DFT-r2SCAN predicts that MgHg3Se4 in Pm has a mean distance between the selenium site and the 4 closest atoms of 2.655 Å.